NaCl-type Zn0.67Mg0.33O with Ca substituting 4.17% of the cations, zero external stress, random alloy modelled by one Zn30Mg16Ca2O48 SQS / r²SCAN+rVV10 (remark: not checked against measurements) / a 4.259 Å
rutile TiO2 supercell (16 formula units) with 1 La and 1 V substituting for Ti atoms, lowest-energy configuration found, relaxed to zero stress, space group P1, parent rutile axes with a ≤ b / PBEsol (remark: not checked against measurements; the rutile cell is partly reconstructed; the rutile cell can't hold a distortion that may lower it) / lattice constant a 4.641 Å / cell length b 4.646 Å / unit cell parameter c 2.996 Å / V_f.u. 32.28 Å^3 / maximum angular distortion of the unit cell from 90° 1.5 °
BaTiO3-based perovskite alloy with 2 La on the Ba sublattice and 2 Ga on the Ti sublattice per 8 formula units, Cm structure, one quasi-random supercell, no external stress, pseudo-cubic axes a, b, c from shortest to longest / PBEsol (remark: not checked against measurements) / lattice constant a 3.942 Å / cell length b 3.961 Å / unit cell parameter c 3.961 Å / V_f.u. 61.86 Å^3 / mean interoctahedral B–X–B bond angle 174.3 ° / maximum angular distortion of the unit cell from 90° 0.1 °
SrTiO3-based perovskite alloy with 4 Ba on the Sr sublattice and 4 Zr on the Ti sublattice per 8 formula units, stress-free P1 structure, one SQS configuration, axes of the pseudocubic cell with a ≤ b ≤ c / r²SCAN+rVV10 (remark: not checked against measurements) / lattice constant a 4.043 Å / cell length b 4.067 Å / unit cell parameter c 4.068 Å / V_f.u. 66.90 Å^3 / mean interoctahedral B–X–B bond angle 168.3 ° / maximum angular distortion of the unit cell from 90° 0.1 °